Calculated properties

Crystal	Space group	Case	Method	Remark	Result	observed
C2WZr(11-20)	#187	thickness t = 9.3 Å	PBE	-	DOS near EF (about ±0.2 eV) 0.535 states/eV per atom	-
cupric oxide	-	thin film exposing the (101) face, film thickness ~10 Å	PBEsol	-	DOS near EF (about ±0.2 eV) 0.613 states/eV per atom	-
Re2N	P63/mmc	(10-10) surface, 4.9 Å film	PBE	-	DOS near EF (about ±0.2 eV) 0.542 states/eV per atom	-
CMo2NTi2(1 0 0)	#119	thickness t = 4.2 Å	RPBE	-	DOS near EF (about ±0.2 eV) 0.754 states/eV per atom	-
pyrite-type nickel disulfide(0 0 1)	-	thickness t = 11.0 Å	PBEsol	-	DOS near EF (about ±0.2 eV) 0.691 states/eV per atom	-
InAlNSb	P3m1	-	PBE	-	DOS near EF (about ±0.2 eV) 0.229 states/eV per atom	-
CoFe	Cmmm	-	LDA (VWN)	-	DOS near EF (about ±0.2 eV) 1.024 states/eV per atom; ⟨vF⟩ 3.206 10⁵ m/s; degree of spin polarisation around EF -61.03 %; maximum spin magnetic moment on a single atom 2.477 μB	CoFe (Pm-3m): ordered moment = 2.9 μB (for Fe)
MoSi4W	#65	-	PBE	doubtful	DOS near EF (about ±0.2 eV) 0.087 states/eV per atom	-
CuO2Sn	#99	-	LDA	doubtful	DOS near EF (about ±0.2 eV) 0.378 states/eV per atom; ⟨vF⟩ 3.729 10⁵ m/s	-
NNbTa(1 0 0)	#129	thickness t = 4.7 Å	r2SCAN	-	DOS near EF (about ±0.2 eV) 0.694 states/eV per atom	-
Mn2Fe3	-	(100) film, about 10 Å thick ({211} on the underlying cubic axes), with Cr for the outermost Mn	PBE	doubtful	DOS near EF (about ±0.2 eV) 1.545 states/eV per atom	-
niobium diselenide	#194	nanosheet, 2-layer	SCAN	-	DOS near EF (about ±0.2 eV) 0.835 states/eV per atom	-
MgCuAl2	Cmcm	-	PBEsol	-	DOS near EF (about ±0.2 eV) 0.276 states/eV per atom	-
CN3Ti4(1 1 0)	#123	thickness t = 4.2 Å	WC	-	DOS near EF (about ±0.2 eV) 0.451 states/eV per atom	-
B4Co2Mo(0 0 1)	#71	thickness t = 6.2 Å	PBEsol	-	DOS near EF (about ±0.2 eV) 0.617 states/eV per atom	-
PdPtSi2(0 0 1)	#11	thickness t = 12.1 Å	r2SCAN	-	DOS near EF (about ±0.2 eV) 0.377 states/eV per atom	-
Pt2SeTe3(0 1 0)	#8	thickness t = 6.0 Å	r2SCAN	-	DOS near EF (about ±0.2 eV) 0.425 states/eV per atom	-
Ge2NiPt	#26	-	PBEsol	-	DOS near EF (about ±0.2 eV) 0.265 states/eV per atom	-
C54 titanium digermanide(0 0 1)	#70	thickness t = 6.6 Å	PBE	-	DOS near EF (about ±0.2 eV) 1.073 states/eV per atom	-
GeMoSi	#107	-	PBE	-	DOS near EF (about ±0.2 eV) 0.139 states/eV per atom; VRH shear modulus G 149.5 GPa; E_VRH 351.7 GPa; second-order elastic constant C11 337.6 GPa; second-order elastic constant C12 112.7 GPa; second-order elastic constant C13 86.12 GPa	-
Mo2W3(1 0 0)	#12	thickness t = 19.2 Å	rev-vdW-DF2	-	DOS near EF (about ±0.2 eV) 0.669 states/eV per atom	-
FePdNi	Imm2	-	LDA	-	DOS near EF (about ±0.2 eV) 0.752 states/eV per atom; ⟨vF⟩ 3.643 10⁵ m/s; degree of spin polarisation around EF -56.46 %; maximum spin magnetic moment on a single atom 2.821 μB	-
MgMnGe	P4/nmm	(100) surface, 5.8 Å film	PBE	-	DOS near EF (about ±0.2 eV) 0.675 states/eV per atom; degree of spin polarisation around EF -2.62 %; maximum spin magnetic moment on a single atom 2.982 μB	-
sodium iron arsenide(1 0 0)	#129	thickness t = 7.9 Å	PBE	-	DOS near EF (about ±0.2 eV) 0.521 states/eV per atom; degree of spin polarisation around EF -28.69 %; maximum spin magnetic moment on a single atom 1.978 μB	-
zirconium disilicide	-	thin film exposing the (110) face, t ≈ 7 Å, outermost Zr atoms replaced with Ta	revPBE	-	DOS near EF (about ±0.2 eV) 0.560 states/eV per atom	-
CaNi2Si(10-10)	#194	thickness t = 3.4 Å	LDA	doubtful: the k-mesh, or the interpolation on it, may be too coarse	DOS near EF (about ±0.2 eV) 0.759 states/eV per atom	-
MoS4Ta	#8	nanosheet, 1 monolayer	PBE+D3(BJ)	-	DOS near EF (about ±0.2 eV) 0.445 states/eV per atom	-
1T-Nb2CS2	P-3m1	-	PBE+D3(BJ)	-	DOS near EF (about ±0.2 eV) 0.276 states/eV per atom	-
FeB-type NiY(0 1 0)	#62	thickness t = 6.1 Å	PBE	-	DOS near EF (about ±0.2 eV) 0.658 states/eV per atom	-
CoCuNi(0 1 0)	#44	thickness t = 9.0 Å	PBE	-	DOS near EF (about ±0.2 eV) 1.220 states/eV per atom; degree of spin polarisation around EF -75.96 %; maximum spin magnetic moment on a single atom 1.936 μB	-
Co2Fe3Ni(0 1 0)	#65	thickness t = 5.8 Å	RPBE	-	DOS near EF (about ±0.2 eV) 1.003 states/eV per atom; degree of spin polarisation around EF -74.91 %; maximum spin magnetic moment on a single atom 3.006 μB	-
cobalt aluminide(11-20)	#187	thickness t = 4.1 Å	LDA	-	DOS near EF (about ±0.2 eV) 1.345 states/eV per atom; maximum spin magnetic moment on a single atom 0.997 μB	-